Relaxed structures from a DFT study of interstitial Cu near the interface of SiO2 on Si(001) (model 2)

They can include metastable forms and reference structures, such as a clean host or a free molecule. Learned potentials proposed many of the starting structures, and made any amorphous part.

A periodic cell (CuH6O84Si167, net moment 1 μB), relaxed in r2SCAN:
258
Lattice="12.1738 0 0 0 12.1738 0 0.0833 -0.0539 29.9199" pbc="T T T"
H 12.127 8.173 0.045
Si 9.071 6.95 0.209
Si 7.03 10.747 0.533
Si 4.112 5.253 0.665
O 7.856 7.935 0.661
Si 0.941 0.407 0.81
O 8.607 5.575 0.928
H 3.536 1.234 1.115
Si 10.066 3.007 1.089
O 3.88 6.806 1.054
Si 11.17 7.753 1.086
O 2.053 11.423 1.137
Si 4.921 1.763 1.216
Si 0.028 4.096 1.211
Si 10.916 11.642 1.251
Si 7.322 8.844 1.938
O 2.996 9.103 1.88
Si 6.155 0.055 2.207
Si 8.741 4.589 2.23
Si 1.142 2.335 2.29
Si 4.745 3.762 2.366
Si 3.551 7.654 2.411
Si 9.931 1.148 2.478
Si 12.062 6.066 2.457
Si 11.003 9.654 2.459
Si 2.522 10.566 2.45
Si 6.747 4.273 3.533
Si 5.597 8.003 3.505
Si 7.939 0.66 3.63
Si 9.041 9.188 3.615
Si 4.362 11.499 3.611
Si 2.965 3.005 3.674
Si 1.805 6.676 3.696
Si 10.282 5.456 3.817
Si 0.645 10.222 3.823
Si 11.658 1.811 3.87
Si 6.14 6.128 4.893
Si 3.688 1.165 4.973
Si 7.32 2.476 4.985
Si 2.402 4.84 5.045
Si 9.647 7.349 5.039
Si 4.949 9.718 5.013
Si 8.502 10.993 5.014
Si 0.06 12.105 5.126
Si 10.982 3.653 5.154
Si 1.231 8.429 5.162
Si 5.501 1.827 6.346
Si 4.302 5.48 6.304
Si 1.906 0.562 6.416
Si 9.122 3.031 6.424
Si 7.867 6.704 6.402
Si 11.509 7.887 6.427
Si 3.114 9.092 6.397
Si 6.716 10.362 6.403
Si 10.345 11.539 6.401
Si 0.628 4.272 6.48
Si 6.11 0.013 7.741
Si 4.9 3.659 7.708
Si 3.692 7.272 7.742
Si 9.749 1.19 7.763
Si 1.261 2.401 7.766
Si 8.513 4.873 7.761
Si 12.152 6.09 7.813
Si 7.29 8.533 7.766
Si 10.946 9.726 7.777
Si 2.498 10.916 7.77
Si 7.934 0.583 9.121
Si 11.594 1.785 9.116
Si 3.087 3.034 9.101
Si 6.703 4.249 9.124
Si 1.844 6.716 9.114
Si 5.478 7.915 9.132
Si 9.117 9.122 9.125
Si 0.633 10.332 9.105
Si 4.309 11.56 9.121
Si 10.329 5.464 9.152
Si 2.464 4.871 10.437
Si 3.681 1.198 10.478
Si 7.308 2.395 10.473
Si 10.951 3.606 10.467
Si 6.118 6.099 10.476
Si 9.734 7.319 10.488
Si 1.238 8.539 10.5
Si 4.892 9.749 10.503
Si 8.537 10.941 10.503
Si 0.035 12.136 10.497
Si 9.125 2.987 11.836
Si 0.628 4.251 11.766
Si 4.287 5.48 11.804
Si 11.552 7.949 11.843
Si 1.873 0.562 11.86
Si 5.496 1.775 11.853
Si 7.926 6.73 11.861
Si 3.055 9.181 11.867
Si 6.721 10.339 11.873
Si 10.383 11.515 11.864
Si 1.258 2.437 13.118
Si 4.909 3.64 13.146
Si 8.497 4.847 13.135
Si 12.144 6.072 13.094
Si 3.71 7.33 13.138
Si 9.73 1.148 13.207
Si 7.378 8.569 13.269
Si 10.991 9.734 13.316
Si 2.451 10.951 13.344
Si 6.047 12.116 13.262
Si 1.809 6.748 14.357
Si 11.615 1.811 14.452
Si 3.088 3.025 14.471
Si 6.699 4.277 14.529
Si 10.314 5.452 14.455
Si 5.527 7.924 14.538
Si 7.892 0.507 14.585
Si 9.186 9.155 14.736
Si 0.614 10.364 14.754
Si 4.288 11.492 14.758
Si 2.458 4.942 15.646
Si 7.376 2.434 15.82
Si 10.98 3.628 15.774
Si 3.669 1.284 15.948
Si 6.119 6.111 15.901
Si 9.765 7.182 15.892
Si 12.156 0.156 16.017
Si 1.295 8.406 15.954
Si 4.915 9.564 16.127
Si 8.513 10.992 16.163
O 7.375 6.474 16.889
Si 0.608 4.476 16.977
Si 4.039 5.991 17.014
Si 9.335 2.621 17.111
Si 11.725 7.355 17.126
Si 5.558 1.991 17.19
Si 10.108 0.293 17.264
Si 1.805 0.896 17.337
Si 3.265 8.25 17.295
Si 6.789 9.963 17.549
Cu 8.303 5.133 17.695
O 0.081 5.892 17.654
O 5.358 3.364 18.051
H 2.175 11.935 18.221
O 5.973 0.85 18.261
Si 1.493 2.975 18.508
O 11.448 8.169 18.503
O 9.061 3.582 18.564
Si 4.271 4.395 18.682
O 3.011 8.545 18.9
O 2.94 3.531 19.039
Si 6.004 11.601 19.016
O 9.883 10.153 19.173
O 8.907 7.786 19.334
Si 7.357 8.377 19.315
Si 10.467 11.645 19.413
Si 10.288 8.634 19.503
O 6.289 7.157 19.554
O 4.513 11.336 19.611
O 0.541 2.923 19.819
O 12.038 11.653 19.865
O 4.899 4.953 20.064
Si 8.892 3.264 20.194
O 7.909 2.003 20.33
O 7.02 11.732 20.282
Si 2.938 8.328 20.504
H 7.245 9.213 20.535
O 9.617 0.064 20.665
Si 5.385 6.375 20.658
O 2.311 0.024 20.792
O 10.324 2.882 20.803
O 1.443 7.889 20.938
Si 8.095 0.524 20.983
O 8.251 4.52 20.983
O 4.069 7.264 20.999
O 10.974 8.639 20.959
Si 3.639 11.265 20.965
Si 11.89 2.734 21.177
O 3.223 9.734 21.234
Si 0.736 12.085 21.173
Si 12.194 7.888 21.711
O 0.12 1.286 21.762
O 11.71 6.349 21.79
O 6.291 5.976 21.954
O 4.543 11.737 22.211
O 12.213 3.817 22.31
Si 7.334 4.786 22.32
O 0.656 10.959 22.302
H 7.903 0.534 22.434
O 6.618 3.384 22.734
Si 11.991 5.273 22.947
O 0.109 8.604 23.173
O 8.242 5.223 23.59
Si 12.221 10.18 23.561
O 1.154 5.751 23.695
Si 4.59 0.008 23.757
O 4.967 1.573 23.752
O 10.711 10.727 23.784
O 10.807 5.322 24.029
Si 6.124 2.629 24.089
O 3.134 11.909 24.41
Si 9.424 4.788 24.62
O 5.702 11.389 24.605
O 9.551 3.172 24.709
O 7.337 1.841 24.834
O 8.201 10.65 24.756
O 6.328 8.876 24.947
O 0.965 10.465 24.873
O 3.241 5.21 24.998
O 5.611 6.354 24.95
Si 9.725 11.09 25.016
O 5.506 3.751 25.062
O 9.678 0.534 25.215
Si 1.656 5.391 25.174
Si 6.724 10.392 25.337
Si 8.847 1.91 25.433
Si 4.748 5.096 25.488
Si 2.387 10.965 25.482
O 0.977 3.97 25.603
Si 6.051 7.6 25.88
O 3.324 9.702 25.868
O 9.201 5.446 26.082
O 1.282 6.618 26.17
O 10.296 10.174 26.218
O 2.927 2.454 26.528
O 7.383 7.242 26.723
O 0.462 1.548 26.808
Si 1.391 2.901 26.758
O 4.86 7.903 26.928
O 2.153 11.742 26.877
O 8.793 2.232 27.013
O 6.667 10.543 26.968
O 4.73 5.152 27.105
H 3.633 2.621 27.163
Si 8.276 6.019 27.28
Si 3.732 8.994 27.276
O 12.015 8.495 27.477
Si 1.091 7.424 27.566
Si 11.125 9.867 27.561
Si 0.905 0.221 27.663
O 7.303 4.806 27.758
O 12.005 11.203 27.838
O 2.422 8.293 27.912
O 5.427 2.911 28.07
O 1.171 3.677 28.141
Si 5.767 4.503 28.145
O 5.499 0.292 28.261
O 4.416 10.052 28.31
Si 5.831 10.865 28.35
O 9.288 0.148 28.487
Si 8.884 1.718 28.527
O 9.154 6.587 28.521
O 0.918 6.268 28.706
O 10.006 9.78 28.755
Si 5.865 1.672 29.035
O 1.278 0.734 29.157
O 7.46 1.819 29.279
Si 1.315 4.784 29.289
O 9.882 2.644 29.397
O 5.491 5.124 29.602
Si 9.396 11.09 29.577
O 2.883 4.732 29.754

A periodic cell (CuH6O84Si167, charge -1), relaxed in r2SCAN:
258
Lattice="12.1738 0 0 0 12.1738 0 0.0833 -0.0539 29.9199" pbc="T T T"
H 12.141 8.181 0.047
Si 9.086 6.949 0.2
Si 7.044 10.747 0.528
Si 4.114 5.252 0.663
O 7.869 7.933 0.654
Si 0.946 0.413 0.814
O 8.622 5.574 0.919
O 3.875 6.805 1.048
H 3.54 1.238 1.118
Si 10.073 3.011 1.097
Si 11.181 7.76 1.082
O 2.06 11.43 1.133
Si 4.926 1.763 1.216
Si 0.034 4.1 1.218
Si 10.926 11.646 1.259
Si 7.333 8.846 1.93
O 3.003 9.111 1.871
Si 6.163 0.056 2.202
Si 8.748 4.598 2.231
Si 1.148 2.341 2.292
Si 4.751 3.765 2.362
Si 3.556 7.661 2.403
Si 2.529 10.574 2.446
Si 9.937 1.152 2.481
Si 12.071 6.076 2.456
Si 11.012 9.658 2.46
Si 6.751 4.287 3.525
Si 5.603 8.015 3.494
Si 7.943 0.67 3.626
Si 9.046 9.198 3.611
Si 4.367 11.509 3.606
Si 2.971 3.017 3.672
Si 1.812 6.692 3.695
Si 10.288 5.471 3.813
Si 0.653 10.234 3.821
Si 11.663 1.822 3.871
Si 6.147 6.144 4.884
Si 3.693 1.179 4.967
Si 7.324 2.49 4.975
Si 2.41 4.856 5.039
Si 9.655 7.363 5.035
Si 4.955 9.73 5.006
Si 8.506 11.006 5.008
Si 10.988 3.668 5.149
Si 0.065 12.117 5.125
Si 1.24 8.445 5.163
Si 5.506 1.847 6.336
Si 4.31 5.502 6.294
Si 1.91 0.583 6.411
Si 9.124 3.05 6.412
Si 7.871 6.724 6.395
Si 11.515 7.905 6.423
Si 3.122 9.115 6.396
Si 6.717 10.382 6.397
Si 10.346 11.557 6.395
Si 0.633 4.294 6.471
Si 6.112 0.037 7.733
Si 4.91 3.682 7.694
Si 8.52 4.893 7.75
Si 3.701 7.292 7.735
Si 9.746 1.213 7.752
Si 1.266 2.427 7.756
Si 12.159 6.109 7.808
Si 7.293 8.554 7.757
Si 10.948 9.745 7.77
Si 2.506 10.944 7.768
Si 7.931 0.612 9.115
Si 11.589 1.822 9.096
Si 3.097 3.063 9.084
Si 6.711 4.274 9.112
Si 10.331 5.491 9.144
Si 1.854 6.735 9.105
Si 5.484 7.939 9.125
Si 9.115 9.149 9.117
Si 0.634 10.357 9.091
Si 4.314 11.599 9.122
Si 2.479 4.889 10.428
Si 0.029 0 10.464
Si 3.693 1.248 10.479
Si 7.312 2.428 10.469
Si 10.949 3.636 10.462
Si 6.129 6.122 10.465
Si 9.728 7.346 10.478
Si 1.24 8.56 10.48
Si 4.894 9.779 10.488
Si 8.534 10.972 10.493
Si 0.637 4.276 11.746
Si 1.861 0.606 11.822
Si 9.118 3.033 11.84
Si 4.307 5.501 11.796
Si 11.551 7.981 11.816
Si 3.055 9.208 11.843
Si 10.383 11.57 11.838
Si 5.507 1.836 11.869
Si 7.924 6.756 11.86
Si 6.715 10.368 11.863
Si 1.247 2.46 13.107
Si 12.137 6.095 13.055
Si 3.718 7.353 13.108
Si 6.053 -0.017 13.248
Si 9.733 1.195 13.202
Si 4.943 3.706 13.196
Si 8.511 4.892 13.159
Si 7.384 8.601 13.259
Si 10.998 9.79 13.263
Si 2.433 10.996 13.286
Si 1.802 6.785 14.299
Si 11.606 1.863 14.471
Si 3.085 3.042 14.452
Si 10.34 5.493 14.453
Si 5.516 7.972 14.526
Si 7.893 0.551 14.576
Si 6.749 4.334 14.622
Si 9.223 9.18 14.674
Si 0.617 10.417 14.705
Si 4.254 11.539 14.696
Si 2.324 4.929 15.574
Si 10.908 3.651 15.81
Si 3.649 1.298 15.933
Si 7.375 2.44 15.872
Si 5.92 6.14 15.934
Si 9.776 7.236 15.852
Si 1.317 8.466 15.868
Si 12.148 0.182 16.006
Si 4.852 9.643 16.066
Si 8.551 11.004 16.096
Si 0.524 4.548 16.977
Si 3.83 5.981 16.953
Si 11.759 7.485 17.05
Si 5.528 1.973 17.199
Si 9.32 2.589 17.198
Si 10.115 0.256 17.274
Si 1.781 0.971 17.325
O 6.794 6.575 17.314
Si 3.211 8.289 17.265
Si 6.788 10.018 17.422
O 0.087 6.007 17.61
Cu 8.926 6.908 17.841
O 5.233 3.338 18.038
H 2.15 12.031 18.235
O 5.972 0.831 18.27
H 5.049 8.044 18.294
Si 6.522 7.838 18.363
O 11.639 8.422 18.372
Si 1.438 3.061 18.508
O 9.096 3.363 18.656
Si 4.213 4.44 18.657
O 2.864 8.532 18.872
Si 6.011 11.561 18.999
O 2.858 3.642 19.108
O 9.849 10.063 19.235
Si 10.451 11.546 19.425
Si 10.475 8.58 19.512
O 9.398 7.43 19.555
O 4.516 11.3 19.588
O 0.414 2.923 19.76
O 4.968 5.055 19.948
O 6.6 7.241 19.882
O 12.024 11.629 19.887
Si 8.859 3.166 20.249
O 7.035 11.619 20.258
O 7.855 1.921 20.477
Si 2.964 8.304 20.478
O 9.615 0.021 20.663
Si 5.481 6.393 20.704
O 2.309 0.023 20.757
O 4.179 7.329 20.939
O 11.297 8.798 20.903
Si 3.624 11.253 20.933
Si 8.085 0.411 21.014
O 10.267 2.839 20.971
O 8.194 4.445 20.992
O 1.582 7.72 21.059
Si 11.858 2.738 21.179
O 3.186 9.731 21.196
Si 0.738 12.088 21.169
O 0.162 1.307 21.754
Si 0.132 7.898 21.752
O 11.67 6.415 21.854
O 6.214 5.857 22.05
O 4.522 11.723 22.191
O 0.092 3.859 22.253
Si 7.328 4.716 22.342
O 0.702 11.015 22.356
H 7.883 0.312 22.463
O 6.643 3.308 22.792
Si 11.992 5.283 22.939
O 0.212 8.62 23.219
O 8.247 5.183 23.601
Si 0.084 10.193 23.579
Si 4.588 -0.029 23.741
O 1.154 5.749 23.705
O 4.958 1.534 23.783
O 10.73 10.702 23.795
O 10.826 5.253 24.043
Si 6.123 2.577 24.133
O 3.145 11.877 24.421
Si 9.429 4.744 24.618
O 5.711 11.339 24.566
O 9.535 3.126 24.714
O 8.216 10.611 24.756
O 7.319 1.778 24.9
O 6.337 8.843 24.948
O 0.958 10.487 24.924
O 3.249 5.188 25.002
O 5.623 6.321 24.968
Si 9.738 11.057 25.018
O 5.502 3.708 25.098
O 9.68 0.498 25.242
Si 1.663 5.379 25.173
Si 6.732 10.363 25.32
Si 8.843 1.871 25.453
Si 4.753 5.065 25.497
Si 2.397 10.956 25.506
O 0.99 3.957 25.611
Si 6.064 7.572 25.885
O 3.326 9.684 25.887
O 9.214 5.408 26.086
O 1.302 6.601 26.184
O 10.3 10.147 26.231
O 2.934 2.437 26.559
O 7.401 7.223 26.724
O 0.473 1.535 26.807
Si 1.398 2.891 26.765
O 4.878 7.886 26.939
O 2.184 11.738 26.905
O 8.812 2.221 27.029
O 6.665 10.536 26.952
O 4.729 5.137 27.116
H 3.646 2.639 27.177
Si 8.295 5.998 27.276
Si 3.748 8.974 27.288
O 12.036 8.485 27.487
Si 1.107 7.411 27.574
Si 11.143 9.855 27.565
Si 0.921 0.214 27.667
O 7.313 4.797 27.77
O 12.022 11.193 27.839
O 2.443 8.27 27.931
O 5.442 2.904 28.081
O 1.16 3.666 28.149
Si 5.776 4.497 28.152
O 5.508 0.282 28.262
O 4.433 10.034 28.32
Si 5.844 10.856 28.341
O 9.309 0.141 28.496
Si 8.898 1.709 28.54
O 9.173 6.576 28.515
O 0.92 6.259 28.717
O 10.029 9.772 28.768
Si 5.875 1.66 29.039
O 1.275 0.74 29.162
O 7.471 1.799 29.289
Si 1.318 4.774 29.293
O 9.888 2.643 29.408
O 5.497 5.124 29.606
Si 9.414 11.083 29.584
O 2.889 4.722 29.749

A periodic cell (CuH6O84Si167, charge +1), relaxed in r2SCAN:
258
Lattice="12.1738 0 0 0 12.1738 0 0.0833 -0.0539 29.9199" pbc="T T T"
H 12.143 8.195 0.046
Si 9.083 6.96 0.197
Si 7.029 10.752 0.533
Si 4.117 5.259 0.661
O 7.868 7.943 0.658
Si 0.944 0.409 0.803
O 8.62 5.585 0.919
H 3.532 1.24 1.122
Si 10.067 3.014 1.076
O 3.885 6.812 1.053
Si 11.18 7.766 1.077
O 2.055 11.429 1.14
Si 4.918 1.768 1.214
Si 0.03 4.102 1.206
Si 10.917 11.648 1.249
Si 7.329 8.851 1.933
O 3 9.11 1.885
Si 6.156 0.062 2.205
Si 8.746 4.6 2.22
Si 1.143 2.341 2.282
Si 4.745 3.769 2.362
Si 12.069 6.078 2.447
Si 3.556 7.66 2.409
Si 9.931 1.158 2.471
Si 11.008 9.662 2.457
Si 2.525 10.574 2.451
Si 6.749 4.286 3.522
Si 5.602 8.013 3.502
Si 7.94 0.672 3.624
Si 9.046 9.199 3.613
Si 4.364 11.509 3.611
Si 2.964 3.016 3.669
Si 1.808 6.684 3.694
Si 10.289 5.472 3.805
Si 0.647 10.232 3.823
Si 11.658 1.823 3.862
Si 6.144 6.138 4.888
Si 3.687 1.179 4.968
Si 7.321 2.493 4.976
Si 2.405 4.849 5.043
Si 9.655 7.361 5.035
Si 4.953 9.727 5.011
Si 8.505 11.007 5.007
Si 10.991 3.673 5.14
Si 0.06 12.119 5.12
Si 1.237 8.438 5.159
Si 5.501 1.847 6.337
Si 4.306 5.492 6.297
Si 1.902 0.582 6.412
Si 9.129 3.058 6.403
Si 7.871 6.718 6.394
Si 11.517 7.896 6.425
Si 3.116 9.106 6.396
Si 6.719 10.377 6.398
Si 10.346 11.553 6.395
Si 0.63 4.286 6.48
Si 6.112 0.034 7.728
Si 9.761 1.224 7.735
Si 4.902 3.676 7.706
Si 3.695 7.282 7.736
Si 1.264 2.417 7.771
Si 8.518 4.89 7.753
Si 12.158 6.101 7.818
Si 7.295 8.547 7.758
Si 10.949 9.737 7.77
Si 2.494 10.936 7.761
Si 7.947 0.631 9.082
Si 11.591 1.801 9.114
Si 3.092 3.055 9.107
Si 6.709 4.268 9.117
Si 1.855 6.723 9.121
Si 5.48 7.93 9.12
Si 9.12 9.132 9.12
Si 0.631 10.346 9.099
Si 4.302 11.593 9.105
Si 10.329 5.478 9.152
Si 8.566 10.999 10.441
Si 3.689 1.224 10.485
Si 7.312 2.417 10.465
Si 10.948 3.619 10.469
Si 2.478 4.885 10.46
Si 6.121 6.117 10.468
Si 9.725 7.325 10.497
Si 1.239 8.551 10.491
Si 4.883 9.775 10.465
Si 0.036 12.148 10.493
Si 9.124 2.993 11.841
Si 0.627 4.255 11.773
Si 4.315 5.499 11.829
Si 11.554 7.949 11.843
Si 6.722 10.454 11.759
Si 1.871 0.586 11.853
Si 5.508 1.818 11.863
Si 7.905 6.752 11.878
Si 3.054 9.208 11.851
Si 10.383 11.525 11.86
Si 1.254 2.447 13.131
Si 12.151 6.075 13.101
Si 3.712 7.364 13.13
Si 7.382 8.716 13.124
Si 9.734 1.149 13.215
Si 4.932 3.669 13.194
Si 8.48 4.844 13.154
Si 6.046 12.145 13.249
Si 10.992 9.727 13.313
Si 2.438 10.969 13.324
Si 1.822 6.745 14.36
Si 5.519 8.202 14.42
Si 11.62 1.8 14.47
Si 3.091 3.046 14.482
Si 10.323 5.4 14.465
Si 7.91 0.437 14.583
Si 6.786 4.116 14.616
Si 9.144 9.136 14.709
Si 4.255 11.554 14.737
Si 0.612 10.368 14.752
O 6.457 7.094 15.185
Si 2.505 4.963 15.664
Si 10.991 3.594 15.818
Si 7.431 2.291 15.885
Si 9.669 7.125 15.861
Si 1.273 8.396 15.933
Si 12.164 0.139 16.029
Si 3.655 1.312 15.957
Si 4.841 9.663 16.133
Si 6.376 5.816 16.194
Si 8.531 10.949 16.164
Si 0.637 4.476 16.99
Si 4.11 5.995 17.06
Si 11.68 7.328 17.105
Si 5.55 1.966 17.213
Si 9.366 2.576 17.208
Si 10.125 0.241 17.276
Si 3.256 8.254 17.303
Si 1.804 0.896 17.354
Cu 8.215 6.427 17.548
Si 6.75 10.003 17.538
O 0.071 5.893 17.648
O 5.335 3.382 18
H 2.198 11.933 18.225
O 5.882 0.877 18.363
Si 1.479 2.967 18.544
O 11.378 8.177 18.451
O 9.113 3.406 18.638
Si 4.257 4.372 18.711
O 3.005 8.53 18.905
O 2.931 3.513 19.086
Si 5.984 11.604 19.059
O 8.833 7.734 19.232
O 9.794 10.106 19.241
Si 7.292 8.435 19.341
Si 10.444 11.589 19.432
O 6.26 7.174 19.546
Si 10.24 8.589 19.492
O 4.514 11.242 19.639
O 0.48 2.91 19.817
O 12.018 11.563 19.867
O 4.935 4.92 20.072
Si 8.894 3.204 20.244
O 7.028 11.694 20.298
O 7.881 1.972 20.471
Si 2.911 8.293 20.512
H 7.291 9.209 20.596
O 9.617 0.05 20.671
Si 5.377 6.352 20.672
O 2.298 12.129 20.773
O 10.305 2.864 20.943
O 1.401 7.87 20.905
O 10.902 8.504 20.942
Si 8.094 0.474 21.044
O 8.235 4.501 20.968
O 4.039 7.213 20.985
Si 3.627 11.21 20.99
Si 11.884 2.695 21.215
Si 0.726 12.019 21.167
O 3.215 9.678 21.27
O 0.127 1.228 21.741
Si 12.164 7.816 21.705
O 11.734 6.264 21.777
O 6.311 5.989 21.948
O 4.53 11.712 22.218
O 0.117 3.755 22.345
Si 7.342 4.776 22.317
O 0.649 10.896 22.295
H 7.914 0.392 22.493
O 6.594 3.398 22.746
Si 12.023 5.214 22.962
O 12.235 8.556 23.151
O 8.262 5.216 23.576
Si 12.206 10.131 23.561
O 4.956 1.562 23.743
O 1.169 5.744 23.702
Si 4.578 -0.003 23.766
O 10.705 10.701 23.785
O 10.827 5.275 24.026
Si 6.111 2.621 24.093
O 3.118 11.89 24.405
Si 9.432 4.77 24.617
O 5.695 11.383 24.609
O 9.541 3.154 24.711
O 7.328 1.823 24.82
O 8.195 10.636 24.752
O 6.319 8.869 24.945
O 0.967 10.405 24.859
O 3.25 5.209 25.011
O 5.624 6.34 24.953
Si 9.719 11.074 25.018
O 5.498 3.73 25.081
O 9.671 0.519 25.212
Si 1.666 5.388 25.186
Si 6.718 10.384 25.338
Si 8.834 1.892 25.431
Si 4.756 5.087 25.499
Si 2.378 10.936 25.476
O 0.988 3.965 25.609
Si 6.056 7.592 25.881
O 3.33 9.687 25.866
O 9.209 5.441 26.073
O 1.283 6.617 26.174
O 10.289 10.161 26.221
O 2.927 2.425 26.544
O 7.394 7.243 26.716
O 0.459 1.544 26.807
Si 1.395 2.891 26.762
O 4.866 7.893 26.933
O 2.131 11.717 26.864
O 8.771 2.216 27.009
O 6.667 10.539 26.968
O 4.74 5.153 27.115
H 3.642 2.632 27.157
Si 8.289 6.02 27.273
Si 3.737 8.984 27.278
O 12.016 8.494 27.482
Si 1.092 7.424 27.57
Si 11.12 9.861 27.565
Si 0.898 0.214 27.657
O 7.317 4.81 27.763
O 11.99 11.203 27.841
O 2.426 8.288 27.915
O 5.441 2.914 28.074
O 1.174 3.673 28.144
Si 5.782 4.505 28.152
O 5.499 0.29 28.262
O 4.417 10.047 28.309
Si 5.829 10.864 28.348
O 9.29 0.145 28.487
Si 8.88 1.712 28.526
O 9.168 6.595 28.512
O 0.917 6.267 28.709
O 10.002 9.774 28.762
Si 5.867 1.67 29.036
O 1.281 0.726 29.15
O 7.462 1.808 29.291
Si 1.32 4.784 29.285
O 9.88 2.646 29.388
O 5.502 5.126 29.609
Si 9.396 11.089 29.578
O 2.888 4.737 29.751
